crystal	space group	theory	alloy formation enthalpy from the P4/mmm parent compounds Sr$_5$Bi$_2$O$_2$ and Ca$_5$Bi$_2$O$_2$ [meV/atom]
strontium calcium bismuth oxide SrCa$_4$Bi$_2$O$_2$	Pmm2	r2SCAN0	10.39